First-principles data

Compound; Space group; System; Functional; Result
tin tantalum sulfide (SnTa3S6); P6_3/mcm; (0001)-oriented surface, outermost layer half a layer of Sn, subsurface 3 S; r2SCAN; surface energy σ 0.17 J/m^2
ordered inverse spinel magnesium orthostannate(001) slab; P4_122; outermost layer half a layer of Mg, subsurface MgSnO4; r2SCAN; "E − E_VBM of occupied surface states 0.59 eV; directionally averaged tensile surface stress 0.6 N/m"
Ba3S4I2(11-1) slab; C2/c; outermost layer I, subsurface S, from the bulk band edges; r2SCAN+rVV10; E_vac − E_CBM 2.41 eV
calcium nickel copper silicide (Ca2Ni3CuSi2); P3m1; (10-10)-oriented surface, outermost layer half a layer of CaNi2, subsurface 2 Si; r2SCAN; work function Φ 3.62 eV